When Ag₄TiSe₄ (space group I4̄2m) is calculated with HSE06 + SOC, the relaxation-time-normalized electrical conductivity of the undoped crystal at 900 K is 7e-05 ×10¹⁸ per Ω m s.

When the BaTiO₃(100) (Amm2)/CuAlO₂(101̄0) (P6₃/mmc) interface is calculated with r2SCAN+rVV10 with HSE06 band edges, the valence band offset ΔE_v (positive if lower in CuAlO₂) is -1.69 eV and the conduction band offset ΔE_c (positive if lower in CuAlO₂) is -1.67 eV.

When a pair made of a hafnium atom occupying a gallium lattice site and an oxygen vacancy in monoclinic Ga₂O₃ is calculated with HSE06 hybrid DFT (remark: Hf_Ga–v_O(+2) is lower with its parts further apart), the metastable ε(1+/2+) − E_v is 1.85 eV and the metastable E_c − ε(1+/2+) is 2.35 eV.

We ran r2SCAN+rVV10 with HSE06 band edges on an oxygen vacancy in Ba₂OTe (space group P4/nmm) (in the growth that favours it most) (remark: further charges may be stable) and found that its formation energy for E_F in the middle of the band gap is -1.51 eV.